Calculations on Mn4VTa3 (space group P4/mmm) with DFT (r2SCAN) yield an ε2 at 3 eV excluding the intraband (Drude) term of 24 and an ε2 at 5 eV excluding the intraband (Drude) term of 14. Calculations on Na2Co(CO3)2 (space group P-1) with r2SCAN+U yield a max. atomic-sphere spin moment ms of 2.64 Bohr magnetons. With DFT (r2SCAN), we obtain for Y4B3C4 (space group P-1) a real part ε1 of the complex permittivity for 633 nm light of 7.0 and an imaginary permittivity ε″ at 633 nm of 8.9. With DFT (r2SCAN), we obtain for RhPdGe (space group F-43m) a λ_dip (reflectance) of 410 nm and a reflectance at the dip of 40 %. Calculations on Sc2TiZn (space group P4/mmm) with DFT (r2SCAN) yield a magnetic moment per atom of 0.00 μB/atom. Calculations on Cu4Dy4K2Se9 (space group C2/m) with hybrid DFT (HSE06) (remark: 4f levels left out) yield a calculated direct gap Eg^dir of 1.78 eV. With DFT (r2SCAN), we obtain for Sn4Ag4Y2La (space group Immm) an electric field gradient Vzz at La of 3.63 ×10²¹ V/m², an EFG asymmetry parameter η at the La site of 0.47, a La quadrupolar coupling constant CQ (absolute value) of 18.1 MHz, a La NQR frequency ν_NQR (highest line) of 3.79 MHz, an electric field gradient Vzz at Y of 2.90 ×10²¹ V/m² and an EFG asymmetry parameter η at the Y site of 0.05. Calculations on MgZr2Ni9 (space group P4/mmm) with DFT (r2SCAN) (remark: metallic, and in good metals electrons carry most of the heat) yield a bulk/shear modulus ratio of 2.01, a P-wave velocity VP of 5.94 km/s, a vt of 3.24 km/s, a mean sound velocity vm of 3.62 km/s, a ΘD of 465 K and a theoretical minimum κL of 1.3 W/m·K. With r2SCAN+rVV10 shifted to the HSE06 gap, we obtain for In2Ba3Se6 (space group C2/c) a direct absorption edge (α = 1 μm⁻¹) of 2.93 eV, a calculated offset of the absorption onset above the band gap of 0.14 eV, a direct absorption edge (α = 10 μm⁻¹) of 3.34 eV, an absorption coefficient at 589 nm from direct transitions of 0.00 per μm and a photovoltaic efficiency limit of a 0.5 μm film from direct optical transitions of 5.7 %. With r2SCAN+rVV10, we obtain for selenium dibromide (space group Fd-3m) an optical absorption per unit volume of a small spherical particle in water between 400 and 700 nm of 27 μm²/μm³ and an optical absorption per unit volume of a small spherical particle in water between 700 and 1350 nm of 4.6 μm²/μm³. Calculations on TiMnO4 (space group P2/c) with r2SCAN+U yield an antiferromagnetic transition temperature of 26 K, a mean-field estimate of the ordering temperature of 40 K, a ΘCW of 6.7 K, a width of the magnon spectrum of 12 meV, a max. magnon speed of 2.0 km/s and a velocity of the slowest spin waves of 0.83 km/s. With r2SCAN+rVV10, we obtain for C6H3N3O2S (space group P2_1/c) an electric field gradient Vzz at S of 19.5 ×10²¹ V/m², an EFG asymmetry parameter η at the S site of 0.07, a S quadrupolar coupling constant CQ (absolute value) of 32.7 MHz and a S NQR frequency ν_NQR (highest line) of 16.4 MHz. Calculations on Mn5Ge3 (space group P63/mcm) with r2SCAN + SOC yield a μ₀M_spin of 1.60 T. In experiments on it, the saturation magnetisation is 1.343 T (bulk material). With r2SCAN+rVV10, we obtain for HgSbAs (space group R3m) an electric field gradient Vzz at Sb of -11.4 ×10²¹ V/m², an EFG asymmetry parameter η at the Sb site of 0.00, a Sb quadrupolar coupling constant CQ (absolute value) of 150 MHz, a Sb NQR frequency ν_NQR (highest line) of 45.0 MHz, an electric field gradient Vzz at As of -2.12 ×10²¹ V/m² and an EFG asymmetry parameter η at the As site of 0.00. Calculations on Nd4Ge3S12 (space group R3c) with r2SCAN shifted to the HSE06 gap (remark: 4f levels left out) yield a direct absorption edge (α = 1 μm⁻¹) of 3.12 eV, a calculated offset of the absorption onset above the band gap of 0.18 eV, a direct absorption edge (α = 10 μm⁻¹) of 3.61 eV, an absorption coefficient at 589 nm from direct transitions of 0.00 per μm and a photovoltaic efficiency limit of a 0.5 μm film from direct optical transitions of 3.3 %. With DFT (r2SCAN), we obtain for AlGa4Co (space group I4/mcm) an elastic modulus c11 of 165 GPa, an elastic modulus c12 of 39.2 GPa, an elastic modulus c13 of 79.7 GPa, an elastic modulus c33 of 208 GPa, an elastic modulus c44 of 28.5 GPa and an elastic modulus c66 of 55.6 GPa. Calculations on NiTcI6 (space group P-31m) with r2SCAN+U+rVV10 yield an ab-plane effective electron mass of 32 m₀ and an electron effective mass along the c axis of 0.64 m₀. With r2SCAN+rVV10, we obtain for SrSnTe2 (space group P21/c) an average Bader charge of Sr of 1.48 e, an average Bader charge of Sn of 0.68 e and an average Bader charge of Te of -1.08 e. Calculations on Al4GaPd2 (space group R-3m) with DFT (r2SCAN) yield an enthalpy of formation of -0.47 eV atom⁻¹. With DFT (r2SCAN), we obtain for Zn8Ta (space group I4/mmm) a mean atomic volume of 14.4 Å³/atom. Calculations on RuPdF5 (space group P-1) with DFT (r2SCAN) yield a local magnetic moment on Pd of 1.16 Bohr magnetons. With r2SCAN+rVV10 shifted to the HSE06 gap, we obtain for PdKRbS2 (space group Imm2) a refractive index extrapolated to infinite wavelength of 2.26, an optical dielectric constant of 5.12, an optical constant n at 589 nm of 2.44, a static electronic birefringence of 0.620, a birefringence value (Δn) at λ = 589 nm of 0.837 and a direct absorption edge (α = 1 μm⁻¹) of 2.89 eV. Calculations on BaGa4Al3 (space group P4/mmm) with DFT (r2SCAN) yield an Al 3p orbital occupancy per atom of 2.2 and an occupied Al 3p band center relative to the Fermi level of -3.47 eV. With DFT (r2SCAN), we obtain for NiCoNb4 (space group P4/mcc) an enthalpy of formation of -0.13 eV atom⁻¹.